DFT results

trigonal ordered Ga₀.₅Al₀.₅P in P3m1, under biaxial strain of +2% in the (0001) plane, other dimensions fixed | DFT (PBEsol) (remark: doubtful) | mean high-frequency relative permittivity: 9.625 | isotropically averaged refractive index n(λ → ∞): 3.102
cubic MgPb₃Se₄ in P-43m | DFT (PBEsol) (remark: doubtful) | mean high-frequency relative permittivity: 7.550 | isotropically averaged refractive index n(λ → ∞): 2.748